Compound	Space group	Case	Functional	Remark	Result
silicon	-	N<sub>i</sub>-C<sub>Si</sub> pair, charge 0, C1 symmetry, local vibrational mode: the highest of 5	HSE06 at r2SCAN's lattice	-	ω<sub>harm</sub> (64-site cell, 1 k-point) 872 1/cm
alpha-quartz silica	P3<sub>2</sub>21, trigonal	H<sub>i</sub>-Hf<sub>Si</sub> pair, charge -1, C1 symmetry, local vibrational mode: the 3rd highest of 4, in a phonon gap	RPBE at r2SCAN's lattice	its lab check passed, but had no case like this	ω<sub>harm</sub> (72-site cell, 1 k-point) 969 1/cm
beta-silicon nitride	-	H<sub>i</sub>-Mg<sub>Si</sub> pair, charge 0, Cs symmetry, local vibrational mode: the 2nd highest of 3 found about its light atoms, a bend or wag of H across its bond to N	HSE06 at r2SCAN's lattice	may lie within the host's longitudinal optical band	harmonic vibrational wavenumber 1162 1/cm
monoclinic hafnium oxide	-	N<sub>i</sub>-H<sub>i</sub> pair, charge +2, C1 symmetry, local vibrational mode: the 2nd highest of 4, a bend or wag of H across its bond to N	HSE06 at r2SCAN's lattice	the structure may be metastable in r2SCAN	harmonic vibrational wavenumber 1423 1/cm